{"formula": "pristine (100) facet of Cu", "case": "ordered monolayer of the carboxylic acid C19H38O2 (R-COOH → RCOO* + ½ H2, R = octadecyl), coverage 4.51 molecules nm⁻², 2 per surface cell", "xc": "optB88-vdW on rev-vdW-DF2 geometries", "remark": "not checked against measurements; noisy by about 0.05 eV", "bare-substrate work function [eV]": 4.83}